DFT results

compound	symmetry	system	method	remark	result
Si_2O≡Si dangling bond near the Si(001)/Al2O3 interface	-	0.6 Å into the Si from interface 1, the upper (001) face of Si against Al2O3, total charge 0, reaction: Si• + H2S → Si-SH + H	r2SCAN + harmonic transition-state theory	one path at one site in one model; the bonds that change differ from those named; the released atom ends up bonded, not free; only one step of a longer route, starting from an intermediate; only H's modes are counted; no tunnelling; not checked against measurements	kinetic isotope effect on the reverse rate constant, k_H/k_D, at 125 °C 2.1; kinetic isotope effect on the reverse rate constant, k_H/k_D, at 400 °C 1.7
amorphous 3:2:1 indium-gallium-zinc oxide	-	Ga atom (bonded to 4 O; 3.56 Å from the defect) at an O vacancy holding two H (charge 0; as two H on metals; the missing O was bonded to 2 In and 2 Ga; nearest metals Ga at 1.6 Å, Ga at 1.9 Å, In at 2.9 Å, In at 3.4 Å and In at 3.5 Å)	HSE06 on r2SCAN geometries	such values missed their lab check; a learned potential made the glass; includes a lasting rearrangement of the glass	nuclear quadrupole coupling constant C_Q of ⁷¹Ga 14.7 MHz
Sc at the Σ11 symmetric tilt grain boundary of bcc Mo with boundary plane (332) and tilt axis [1-10]	-	substituted for the most compressed Mo atom, one solute atom per 0.93 nm² of grain boundary	r²SCAN	this method missed its lab check	E_seg vs. substitutional solute in bulk Mo (E_seg < 0: segregation favored) 0.29 eV
In-Zn-O in the amorphous phase (In:Zn at. ratio 1:1)	-	O atom (bonded to 2 In and 2 Zn; 3.34 Å from the defect) at interstitial H (charge -1; as H on metal; nearest metals In at 1.8 Å, In at 1.9 Å, Zn at 2.9 Å, Zn at 3.0 Å and Zn at 3.2 Å)	r²SCAN	not checked against measurements; a learned potential made the glass; usually not the lowest form at this charge; without the cell's charged background, about 0.2 eV higher per unit of positive charge; with the core hole its sign may differ	initial-state chemical shift of the O 1s binding energy from its mean in the defect-free film -0.46 eV; initial-state O 1s core-level binding energy shift relative to the same atom in the defect-free structure -0.09 eV
Ta atom dissolved interstitially in amorphous Si3N4	-	lowest-energy site per supercell, averaged over supercells	r²SCAN	not checked against measurements; a learned potential made the glass; the guest binds to a flaw of the glass in some cells; inside a band	(4+/3+) charge transition level above the VBM -0.20 eV
Si0.5Ge0.5(100)-(2×1), with one H on each dimer atom	-	etch step (*Ge)2(*SiH)GeH + I(g) → (*Ge)2(*SiH)Ge• + HI(g) (I• taking H), 1.22 nm² cell	rev-vdW-DF2//r2SCAN+rVV10	not checked against measurements; one random arrangement of the alloy; without the halogen atom's spin-orbit coupling	energy of adsorption before the reaction step (negative if bound) -0.74 eV
surface reaction Co(CH2CHCH2)(CO)3(ads) → Co(CH2CHCH)(CO)3(ads) + H(ads) on CoSi(100) (Co/Si termination, Co precoverage 20.5 nm⁻²)	-	1.56 nm² surface supercell	rev-vdW-DF2	this method missed its lab check on clean surfaces' barriers; the clean surface was searched harder than the layer; DFT didn't follow the whole path; the clean surface's value is doubtful; it binds differently on the clean surface	transition-state destabilisation relative to the clean surface, both energies referenced to the gas (positive = less stable) -1.75 eV
heterobilayer of SnSSe over PtSe2, stacked AbC CaB, with atomic planes Se, Sn, S from the bottom up in the upper layer	-	stacking order: bottom → top, anions: uppercase, in-plane lattices: strained to match	rev-vdW-DF2	not checked against measurements	electrostatic potential jump from the vacuum below to the vacuum above -266.6 mV
Mg at the (11-23)[1-100] symmetric tilt boundary in hexagonal close-packed Ru	-	solute coverage 1.21 atoms/nm²	r²SCAN	this method missed its lab check	solute segregation energy from its most stable site in bulk Ru to the most favourable segregation site (negative for exothermic segregation) -1.29 eV
Si	Fd-3m	cleavage on the (310) plane, a cut that shares one atomic plane's atoms between the two sides	r²SCAN	this cut was chosen for its relaxed work, and a flat one may break fewer bonds	energy per unit area to pull the two half-crystals rigidly apart by 0.15 Å 0.097 J m⁻²; energy per unit area to pull the two half-crystals rigidly apart by 0.3 Å 0.356 J m⁻²; energy per unit area to pull the two half-crystals rigidly apart by 0.45 Å 0.731 J m⁻²; energy per unit area to pull the two half-crystals rigidly apart by 0.6 Å 1.180 J m⁻²; energy per unit area to pull the two half-crystals rigidly apart by 0.76 Å 1.704 J m⁻²; energy per unit area to pull the two half-crystals rigidly apart by 0.8 Å 1.837 J m⁻²
SiCl(CH2)(CH3)2 + OH abstraction channel of the gas-phase O + SiCl(CH3)3 reaction	-	-	ωB97M-V//ωB97X-D3(BJ)	-	Eckart tunnelling factor κ at 100 °C for the highest TS 4.6; Eckart tunnelling factor κ at 200 °C for the highest TS 2.7; Eckart tunnelling factor κ at 300 °C for the highest TS 2; Eckart tunnelling factor κ at 400 °C for the highest TS 1.7
aluminum nitride	-	O-for-N substitution paired with a Ge-for-Al substitution, charge -1, spin 1/2, about C1 symmetry, nucleus: Ge with 2 N at 1.98 to 2.02 Å, part of the defect and with the most spin	HSE	this charge is never the stable one; the isotropic part lacks core polarization	principal HFCC A(⁷³Ge), smallest in magnitude 27.1 MHz; ⁷³Ge hyperfine principal value A_2 (ordered by magnitude) 29.1 MHz; principal component of A(⁷³Ge) with the largest absolute value -30.7 MHz
gallium arsenide	-	interstitial As, total magnetic moment 0 μB for q = +1 and 1 μB for q = 0, metastable configuration at q = 0	DD-r2SCAN	one vibration describes it poorly; from an extrapolated curve; such values missed their lab check	Huang–Rhys factor in charge state 0, starting from the geometry of charge state +1 43
hydroxylated wurtzite ZnO(0001) (5.6 bridging OH nm⁻²)	-	reaction OH* + MeOH → OMe* + H2O (surface group's replacement), surface cell area 1.08 nm²	r2SCAN+rVV10	the polar slab has an unscreened field; the product isn't quite the equation's	ΔE_ZPE of the overall reaction, from separated reactants to separated products -0.08 eV
corundum (aluminum oxide)	-	F interstitial, q = +1, defect density 1×10²⁰ cm⁻³, without phonon-carrier scattering, orientational average	r2SCAN + T-matrix and Boltzmann transport	this method missed its lab check on dopants that give free carriers; the defect's scattering is probably a little low; may not be converged in the phonon mesh	lattice thermal conductivity κ_L at 300 K with the defect modeled as a massless force-constant perturbation 30.4 W/m-K
V_O near the interface of orthorhombic HfO2 with its (100) face on amorphous Al2O3	-	0.0 Å into the amorphous Al2O3 from interface 1, total charge +1, reaction: H in the O vacancy → the vacancy + H on a nearby anion	r²SCAN	one path at one site in one model; not checked against measurements	activation energy of the forward reaction 2.70 eV
tetragonal P4mm BaTiO3(001) ferroelectric capacitor with Pt(001) electrodes under short-circuit boundary conditions	-	abrupt interfaces, fcc Pt metal strained to match a single-domain, BaO-terminated film of 17 cation planes, biaxial film strain -3%	r2SCAN+rVV10	not checked against measurements	out-of-plane E-field in the film (negative if depolarizing) 0.9 MV/cm
SiF2(ads) → SiF(ads) + F(ads) on C54-TiSi2(131) (Si/Ti termination, a < b < c)	-	-	harmonic transition-state theory on optB88-vdW//rev-vdW-DF2	the same calculation in rev-vdW-DF2 missed its lab check on barriers	base-10 logarithm of the forward reaction rate constant in s⁻¹ at 200 °C 12.3; base-10 logarithm of the forward reaction rate constant in s⁻¹ at 300 °C 12.4; base-10 logarithm of the forward reaction rate constant in s⁻¹ at 400 °C 12.5; log10 of the reverse rate coefficient in s⁻¹ per surface site at 300 °C, for unit coverages of the reacting species 8.6; log10 of the reaction probability per gas-surface collision at 300 °C 0.0
bare β-Mo2N(001)	-	ordered monolayer of the amine C18H39N (R-NH2 → RNH2*, R = octadecyl), 5.54 molecules per nm², 1 per cell	optB88-vdW on rev-vdW-DF2 geometries	not checked against measurements; r2SCAN+rVV10's magnetism here may be an artefact; noisy by about 0.05 eV	work function of the surface without the monolayer 4.15 eV
the reactant complex of the gas-phase oxygen transfer Rh(MeCp) + N2O → RhO(MeCp) + N2	-	triplet	ωB97X-D3(BJ)	-	N–O separation for the bond that undergoes scission in the reaction 1.18 Å; Mayer bond order of the reaction's scissile N–O bond 1.83; distance between the Rh and O atoms that become bonded in the reaction 4.34 Å; Mayer bond order for the rhodium–oxygen bond established in the course of the reaction 0.03
zircon-type ZrSiO4	-	Zr monovacancy paired with a F-for-O substitution, charge 0, spin 1/2, about C1 symmetry, nucleus: O with 1 Si at 1.63 Å and 2 Zr at 2.13 to 2.29 Å, 2.84 Å from the atom with the most spin	DD-PBE0 on HSE06 geometries	this charge is never the stable one	¹⁷O Fermi contact term -4.07 MHz; ¹⁷O dipolar hyperfine coupling T (A∥ = a_iso + 2T) -3.83 MHz; net spin within the atom's Voronoi cell 0.019 electrons
α-cristobalite SiO2(101) surface with 4.9 single silanol groups per nm²	-	adsorbed product of the step O-Sb(NMe2)2* + H2O → O-Sb(NMe2)(OH)* + HNMe2 (earlier: Sb(NMe2)3 binds at O-H and loses NMe2 as HNMe2), at a coverage of 0.61/nm²	r2SCAN on r2SCAN+rVV10 geometries	the product may have lower forms	adsorbate-induced vacuum level shift relative to the adsorbate-free surface -0.70 eV
a-InGaZnO4 (cooled at 3 K/ps) with interstitial H	-	-	DD-PBE0	a learned potential made the glass; the activation energy is too high, to judge by measurements	standard deviation over samples of the barrier to long-range migration out of the deepest site, charge state +1 0.09 eV
hexagonal lanthana	#164	Ge-for-La substitution paired with a Ge-for-La substitution, q = 0	r²SCAN	such values missed their lab check	initial-state ΔBE(O 1s) vs. defect-free crystal (single atom at r = 4.3 Å from defect center) -0.40 eV; initial-state ΔBE(O 1s) vs. defect-free crystal (single atom at r = 4.4 Å from defect center) -0.34 eV; initial-state ΔBE(O 1s) vs. defect-free crystal (single atom at r = 4.5 Å from defect center) -0.19 eV; initial-state ΔBE(O 1s) vs. defect-free crystal (single atom at r = 4.9 Å from defect center) -0.03 eV
monoclinic zirconium dioxide	-	Ti-for-Zr substitution paired with a La-for-Zr substitution, charge 0, spin 1/2, about C1 symmetry, nucleus: Ti with 6 O at 1.85 to 2.14 Å, part of the defect, 2.89 Å from the atom with the most spin	r2SCAN on HSE06 geometries	not checked against measurements; a lower, rearranged state exists	⁴⁷Ti quadrupolar coupling constant -17.4 MHz
HfZrO4	P-1	Br on O's site, an ordered alloy, on the 2i site with 1 Hf + 2 Zr + 1 O neighbours at a mean 2.20 Å	r2SCAN with HSE06 band edges	a further charge may be stable; this method missed its lab check	most positive stable charge state 3 e
La on a Hf site at the (-111) twin boundary of monoclinic HfO2	-	charge number -1, interfacial solute concentration of one atom per 1.32 nm^2	r²SCAN	not checked against measurements; no finite-size charge correction; the two grains differ in potential	minimum segregation energy over all sites, relative to a substitutional site in bulk HfO2 (negative if bound) -1.26 eV
4H-SiC	P63mc	B on C's site next to interstitial H, on the quasi-cubic site of C, net spin 1 μB at charge -1 and 0 μB at charge -2	HISS + one-dimensional multiphonon theory with HSE06 coupling	one charge is never the lowest (negative U); the pair isn't bound at some charges; one vibration describes it poorly; such values missed their lab check badly, and real capture can be far faster	electron capture cross section by direct multiphonon emission at 300 K for the defect in charge state -1 2.4e-18 cm²
diamond (carbon)	-	interstitial C paired with a substitutional Ge dopant, charge +1, spin 1/2, about C1 symmetry, nucleus: C with 3 C at 1.52 Å and 1 Ge at 1.81 Å, 4.12 Å from the atom with the most spin	HSE	-	isotropic HFCC for ¹³C 16.4 MHz; anisotropic ¹³C HFC A_aniso (A∥ = A_iso + 2A_aniso) 3.39 MHz; net spin within the atom's Voronoi cell 0.026 electrons; site-projected net spin of s character (PAW sphere) 0.003 electrons; PAW-sphere p spin population of the atom 0.017 electrons
indium phosphide	-	O-for-P substitution paired with an O-for-P substitution, charge +1, spin 1/2, about Cs symmetry, nucleus: O with 4 In at 2.27 to 2.43 Å, part of the defect, 2.43 Å from the atom with the most spin	r2SCAN on HSE06 geometries	this charge is never the stable one	¹⁷O NQCC 1.49 MHz; net spin within the atom's Voronoi cell 0.084 electrons
Nb diffusion along the coincidence interface of Rh(111) with Al-terminated α-Al2O3(0001)	-	matched at 3:1 surface cells, rotated by 30°, Al2O3 strained by -2.2% and -2.2%	GGA-PBEsol	the same calculation in r2SCAN missed its lab check; an idealized interface; the cell's two interfaces act on each other across the thin layer	E(substitutional Nb) − E(most stable Nb state there) 0.00 eV
gas-phase protolysis NiCp2 + CH3CH2OH → Ni(CH3CH2O)Cp + CpH	-	-	ωB97M-V//ωB97X-D3(BJ)	this method missed its lab check on activation energies; the saddle lies below the separated products	activation enthalpy at 298 K relative to the separated reactants on the triplet surface 92.1 kJ mol⁻¹